A Ga atom (bonded to 4 O; 3.49 Å from the defect) at an O vacancy (charge +2; the missing O was bonded to 2 In and 2 Zn; nearest metals In at 2.4 Å, Zn at 2.4 Å, In at 2.4 Å, Zn at 2.5 Å and Zn at 3.2 Å) in amorphous InGaZnO4 (cooled at 270 K/ps) was studied in r²SCAN (remark: such values missed their lab check; a learned potential made the glass), where its NQCC C_Q for Ga-71 equals 21.7 MHz and its quadrupolar asymmetry equals 0.65.